tetragonal KNbO$_{3}$, +2% biaxial strain parallel to (110) by HSE06 → strain normal to the (110) plane -1.139 %
chalcopyrite CuAlS$_{2}$ (I$\bar{4}$2d), +1% biaxial strain parallel to (110) by r2SCAN → strain normal to the (110) plane -0.770 %
Ti$_{4}$NiAg (P4/mmm), +2% biaxial strain parallel to (110) by r2SCAN → strain normal to the (110) plane -2.320 %
RaCr$_{2}$Bi$_{2}$ (I4/mmm), +2% biaxial strain parallel to (110) by PBEsol → strain normal to the (110) plane -1.911 %
Nb5Ag2 (I4/mmm), -1.2% biaxial strain in the (110) plane by r2SCAN → strain normal to the (110) plane 1.217 %
Mg$_{2}$RuCu (P4/mmm), +2% biaxial strain parallel to (110) by r2SCAN → strain normal to the (110) plane -1.537 %
BaSr$_{2}$AlO$_{4}$F (I4/mcm), -0.8% biaxial strain parallel to (110) by HSE06 → strain normal to the (110) plane 0.564 %
ZrS (P4/nmm), +3% biaxial strain in the (110) plane by r2SCAN → strain normal to the (110) plane -0.950 %